{"compound": "zinc-blende gallium phosphide", "system": "H interstitial complexed with Te substituting for P, charge +1, spin 1/2, about Cs symmetry, nucleus: P with 1 H at 1.50 Å and 4 Ga at 2.36 to 2.62 Å, 2.62 Å from the atom with the most spin", "method": "DD-PBE0 on HSE06 geometries", "remark": "this charge is never the stable one; the isotropic part lacks core polarization", "³¹P Fermi contact hyperfine constant [MHz]": 102, "³¹P anisotropic hyperfine coupling constant b (A∥ = a + 2b) [MHz]": -9.04}
{"compound": "4H-silicon carbide", "system": "P substituting for Si complexed with a C-on-Si antisite defect, 4H polytype, charge 0, spin 1/2, on the quasi-cubic site of Si and the quasi-cubic site of Si, about C1 symmetry, nucleus: P with 4 C at 1.71 to 1.84 Å, part of the defect, 3.53 Å from the atom with the most spin", "method": "DD-PBE0 on HSE06 geometries", "remark": "this charge is never the stable one; the isotropic part lacks core polarization", "³¹P Fermi contact hyperfine constant [MHz]": -7.42, "³¹P anisotropic hyperfine coupling constant b (A∥ = a + 2b) [MHz]": -0.50}
{"compound": "zinc-blende InP", "space_group": "F-43m", "system": "P on In's site next to P on In's site, charge -1, spin 1/2, about C1 symmetry, nucleus: P with 3 P at 2.22 to 2.26 Å, part of the defect, 4.81 Å from the atom with the most spin", "method": "DD-PBE0 on HSE06 geometries", "remark": "this charge is never the stable one; rough, as it's sensitive to the k-mesh; the isotropic part lacks core polarization", "³¹P Fermi contact hyperfine constant [MHz]": -4.59, "³¹P anisotropic hyperfine coupling constant b (A∥ = a + 2b) [MHz]": 3.15}